Calculated properties

1. WAl [Cmme]: PET-OMat-S (machine-learned potential) ΔH$_f$ 0.1 eV per atom
2. ordered Hf$_{0.6}$Ti$_{0.4}$N [Immm]: GGA-PBE (remark: doubtful: it includes the strain energy of another functional's geometry) ΔH$_f$ -1.9 eV per atom
3. Fe$_5$Pt [P$\bar{3}$m1]: GGA-PBE ΔH$_f$ 0.1 eV per atom
4. MgAg4Cd2Sn [R-3m]: PET-OMAD-S (machine-learned potential) ΔH$_f$ -0.1 eV per atom
5. Pb2SnHgTe4 [I4/mmm]: GGA-PBEsol ΔH$_f$ -0.2 eV per atom
6. CaMg$_2$ [I4/mmm]: PET-OMAD-S (machine-learned potential) ΔH$_f$ -0.1 eV per atom [observed: CaMg2 (Laves phase, P63/mmc): formation enthalpy = -40.2 kJ/mol (298 K, Sn solution calorimetry)]
7. Ag$_3$Cu$_3$Sn$_2$ [Pmm2]: LDA (remark: doubtful: it includes the strain energy of another functional's geometry) ΔH$_f$ 0.1 eV per atom
8. SnZr5N8 [R-3m]: GGA-PBEsol (remark: doubtful: it includes the strain energy of another functional's geometry) ΔH$_f$ -1.3 eV per atom
9. Ta$_5$NbN$_6$ [Cm]: r²SCAN (remark: doubtful: it includes the strain energy of another functional's geometry) ΔH$_f$ -1.3 eV per atom
10. KSr$_2$AsCl$_2$ [P$\bar{6}$m2]: MACE-MPA-0 (machine-learned potential) ΔH$_f$ -1.8 eV per atom
11. hexagonal GST-147 [P$\bar{3}$m1]: LDA ΔH$_f$ -0.1 eV per atom [observed: formation enthalpy = -135.32 kJ/mol (layered tetradymite-like, 298 K, silver-saturated, extrapolated from 455-505 K, EMF of galvanic cells)]
12. Mn$_3$Co$_3$AsP$_2$ [P$\bar{6}$2m]: GGA-PBE ΔH$_f$ -0.5 eV per atom
13. RbLaPb$_2$O$_6$ [P4/mmm]: GGA-PBEsol ΔH$_f$ -1.6 eV per atom
14. InAl3O6 [R3]: LAK (remark: doubtful: it includes the strain energy of another functional's geometry) ΔH$_f$ -2.9 eV per atom
15. A15 V$_3$Ge: PET-OMat-S (machine-learned potential) ΔH$_f$ -0.3 eV per atom [observed: formation enthalpy = -141.2 kJ/mol (cubic, 298 K)]
16. Pt$_3$Au$_2$CuSn$_6$ [P$\bar{3}$m1]: RPBE (remark: doubtful: it includes the strain energy of another functional's geometry) ΔH$_f$ -0.3 eV per atom
17. TaMoAs$_2$Cl$_2$ [P$\bar{6}$m2]: r2SCAN+rVV10 (remark: doubtful: it includes the strain energy of another functional's geometry) ΔH$_f$ -0.5 eV per atom
18. SnScSbS4 [I-4m2]: PET-MAD-S 1.6 (machine-learned potential) ΔH$_f$ -0.9 eV per atom
19. B2 lithium auride: GGA-PBEsol ΔH$_f$ -0.5 eV per atom
20. L12 PtFe$_3$: GGA-PBEsol ΔH$_f$ 0.0 eV per atom
21. ordered W$_{0.75}$Mo$_{0.25}$S$_{1.25}$Se$_{0.75}$ [P3m1]: rev-vdW-DF2 ΔH$_f$ -0.8 eV per atom
22. cadmium germanium phosphide (CdGeP$_2$) [R3m]: GGA-PBEsol ΔH$_f$ 0.0 eV per atom [observed: CdGeP2 (I-42d): formation enthalpy = -97.2 kJ/mol, or -0.252 eV/atom]
23. SnPbZrTiO6 [Pmm2]: MACE-MPA-0 (machine-learned potential) (remark: doubtful: it relaxed to a cell whose proportions differ from the given one's by over 8%) ΔH$_f$ -2.5 eV per atom
24. Ni3Au3Sn2 [R-3m]: GGA-PBEsol ΔH$_f$ -0.1 eV per atom
25. ordered Bi$_2$Te$_{0.5}$Se$_{2.5}$, two-dimensional crystal: r²SCAN (remark: doubtful: it includes the strain energy of another functional's geometry) ΔH$_f$ -0.4 eV per atom
26. CuGaOSe [R3m]: MACE-MPA-0 (machine-learned potential) ΔH$_f$ -0.7 eV per atom
27. NiRhCo$_2$ [P3m1]: GGA-PBE (remark: doubtful: it includes the strain energy of another functional's geometry) ΔH$_f$ 0.1 eV per atom
28. LiNbO3-type zinc metastannate: PBE+D3 (remark: doubtful: it includes the strain energy of another functional's geometry) ΔH$_f$ -1.6 eV per atom
29. B20 cobalt monogermanide [P2$_1$3]: PW91 (remark: doubtful: it includes the strain energy of another functional's geometry) ΔH$_f$ -0.2 eV per atom
30. CoNiGeSi [Pm]: r²SCAN ΔH$_f$ -0.3 eV per atom
31. Ba2PbSnO6 [C2/m]: GGA-PBE ΔH$_f$ -1.9 eV per atom
32. AuCu$_3$Sn$_4$ [P2/m]: r²SCAN (remark: doubtful: it includes the strain energy of another functional's geometry) ΔH$_f$ 0.0 eV per atom